DFT results

formula & symmetry & system & method & calculated E$_{gap}$ [eV] \\
\hline
ordered K$_{0.5}$Li$_{0.5}$BiO$_{3}$ & #155 & [1$\bar{1}$00] axis strained uniaxially by -3% & PBEsol & 0.22 \\